Simulation summary

## CsCl-type RhAl(110) with 8 O/nm² at its interface with another CsCl-type RhAl(110), listed from the bottom up, close-packed rows parallel
r2SCAN results
remark: an idealized interface; a lower structure may exist
mean net Bader charge on interlayer O: -1.57 e
nearest-neighbour O–Al spacing (minimum): 1.80 Å
nearest-neighbour O–Rh spacing (minimum): 2.10 Å

## Ir/O/Ir sandwich with fcc (111) leads and an O coverage of 27.8 atoms/nm², listed from the bottom up, close-packed rows parallel, the two leads twinned
r2SCAN results
remark: an idealized interface
mean net Bader charge on interlayer O: -0.86 e
nearest-neighbour O–Ir spacing (minimum): 1.86 Å

## Mo-terminated A15 Mo3Al(001) / 2.7 O atoms per nm² / AlMo2-terminated A15 Mo3Al(001) junction, listed from the bottom up, close-packed rows parallel
r2SCAN results
remark: an idealized interface
mean net Bader charge on interlayer O: -1.43 e
nearest-neighbour O–Al spacing (minimum): 1.76 Å
nearest-neighbour O–Mo spacing (minimum): 1.99 Å

## bcc Mo(110) / 15.5 O atoms per nm² / hcp Ru(0001) junction, listed from the bottom up, matched at 14:15 surface cells, strained by up to 1.4%, each crystal's close-packed rows turned from the last one's by 11°
r2SCAN results
remark: an idealized interface; a lower structure may exist
mean net Bader charge on interlayer O: -1.18 e
nearest-neighbour O–Mo spacing (minimum): 2.04 Å
nearest-neighbour O–Ru spacing (minimum): 3.46 Å

## bcc W(001)/O (8.3 atoms/nm²)/bcc W(001) interface, listed from the bottom up, close-packed rows parallel
r2SCAN results
remark: an idealized interface; a lower structure may exist
mean net Bader charge on interlayer O: -1.18 e
nearest-neighbour O–W spacing (minimum): 1.99 Å

## the bcc Mo(110) / about 7 Å of melt-quenched MoO2 / fcc Rh(111) junction, the lowest in energy of 3 small samples, listed from the bottom up, matched at 14:15 surface cells, strained by up to 1.7%, each crystal's close-packed rows turned from the last one's by 11°
r2SCAN results
remark: a learned potential made the glass
mean net Bader charge on interlayer O: -1.10 e
mean net Bader charge on interlayer Mo: 1.85 e

## Si-terminated fluorite CoSi$_{2}$(111) joined to a like-terminated fluorite CoSi$_{2}$(111) slab through 8.2 × 10¹⁴ atoms cm⁻² of oxygen, listed from the bottom up, close-packed rows parallel, the two leads aligned
r2SCAN results
remark: an idealized interface; a lower structure may exist
mean net Bader charge on interlayer O: -1.69 e
nearest-neighbour O–Si spacing (minimum): 1.64 Å
nearest-neighbour O–Co spacing (minimum): 2.08 Å

## the C54 TiSi2(001) / 6.8 O atoms per nm² / C54 TiSi2(001) junction, listed from the bottom up, close-packed rows parallel, with a the shortest axis and c the longest
r2SCAN results
remark: an idealized interface; a lower structure may exist
mean net Bader charge on interlayer O: -1.58 e
nearest-neighbour O–Si spacing (minimum): 1.67 Å
nearest-neighbour O–Ti spacing (minimum): 1.99 Å

## the fcc Rh(111) / 7.1 O atoms per nm² / fcc Rh(111) junction, listed from the bottom up, close-packed rows parallel, the two leads aligned
r2SCAN results
remark: an idealized interface; a lower structure may exist
mean net Bader charge on interlayer O: -0.78 e
nearest-neighbour O–Rh spacing (minimum): 1.92 Å

## hcp Ru(0001) / 2.4 O atoms per nm² / CsCl-type NiAl(110) junction, listed from the bottom up, matched at 13:7 surface cells, strained by up to 1.1%, close-packed rows parallel
r2SCAN results
remark: an idealized interface; a lower structure may exist
mean net Bader charge on interlayer O: -1.77 e
nearest-neighbour O–Al spacing (minimum): 1.79 Å
nearest-neighbour O–Ni spacing (minimum): 2.97 Å
nearest-neighbour O–Ru spacing (minimum): 2.34 Å

## bcc Mo(110)/O (35.6 atoms/nm²)/bcc Mo(110) interface, listed from the bottom up, close-packed rows parallel
r2SCAN results
remark: an idealized interface; a lower structure may exist
mean net Bader charge on interlayer O: -1.09 e
nearest-neighbour O–Mo spacing (minimum): 1.71 Å

## the bcc Mo(110) / 28.3 O atoms per nm² / bcc W(110) junction, listed from the bottom up, strained by up to 0.3%, close-packed rows parallel
r2SCAN results
remark: an idealized interface
mean net Bader charge on interlayer O: -1.12 e
nearest-neighbour O–Mo spacing (minimum): 1.98 Å
nearest-neighbour O–W spacing (minimum): 1.99 Å